[r2SCAN+rVV10] vacancy-ordered double perovskite Cs2TeI6: formation energy = -0.95 eV per atom
[r2SCAN+U] CoSr2O4 [P2_1/c, no. 14]: formation energy = -2.28 eV per atom
[DFT (r2SCAN)] Zn8Pd4Ba [I4/mmm, no. 139]: formation energy = -0.39 eV per atom
[DFT (r2SCAN)] Ga3Pt5 [Cmmm, no. 65]: formation energy = -0.59 eV per atom
[DFT (r2SCAN)] Mn2Na2SiSe6 [C2/m, no. 12]: formation energy = -0.84 eV per atom
[r2SCAN+U] RbPu4O12 [P-1]: formation energy = -2.58 eV per atom
[r2SCAN+rVV10] SnSbSe2 [P2_1/m, no. 11]: formation energy = -0.27 eV per atom
[r2SCAN+rVV10] C4H6CuO6 [P2_1/c, no. 14]: formation energy = -0.78 eV per atom